Simulation summary

Experimentally, SrO (Fm-3m) has a bulk modulus of 86.16 GPa (rock salt, single crystal, 298 K, isothermal, ultrasonic pulse). With r²SCAN, we obtain for rock-salt SrO an incompressibility of 94 GPa. With PET-MAD-S 1.6 (machine-learned potential), we obtain for rhombohedral Hf$_{2}$MgC (No. 166) an incompressibility of 89 GPa.